Simulation summary

IrRu2Hf3 (P4/mmm) by DFT (PBEsol) -> ρλ along the c-axis 18.83 10⁻¹⁶ Ω m²
CaIr2SiP (I4mm), on the lattice of CaCo2SiP by DFT (PBEsol) -> ρλ along the c-axis 10.87 10⁻¹⁶ Ω m²
RuZnAs (P4/nmm) by r2SCAN meta-GGA -> ρλ along the c-axis 19.09 10⁻¹⁶ Ω m²
BaLaZn4 (P6/mmm) by r2SCAN meta-GGA -> ρλ along the c-axis 36.71 10⁻¹⁶ Ω m²
GaMoB4 (P6/mmm) by r2SCAN meta-GGA -> ρλ along the c-axis 8.952 10⁻¹⁶ Ω m²
SrCaCu2Si2 (P4mm), on the lattice of SrCaIr2Si2 by DFT (PBEsol) -> ρλ along the c-axis 31.65 10⁻¹⁶ Ω m²
TiTa2CN2 (P-3m1) by r2SCAN meta-GGA -> ρλ along the c-axis 6.403 10⁻¹⁶ Ω m²
Ir2LaGeSi (I4mm) by r2SCAN meta-GGA -> ρλ along the c-axis 11.38 10⁻¹⁶ Ω m²
Zn4YCd (P6/mmm), in the MgYZn4 lattice by DFT (PBEsol) -> ρλ along the c-axis 9.041 10⁻¹⁶ Ω m²
PtMoW2 (P4/mmm) by SOGGA -> ρλ along the c-axis 6.347 10⁻¹⁶ Ω m²
NiHfY (P4/nmm) by r2SCAN meta-GGA -> ρλ along the c-axis 15.43 10⁻¹⁶ Ω m²
Ti3C2 (P-3m1), in the Zr3C2 lattice by DFT (PBEsol) (remark: doubtful: a control may not isolate what it is meant to, or may not be quite as described) -> ρλ along the c-axis 38.20 10⁻¹⁶ Ω m²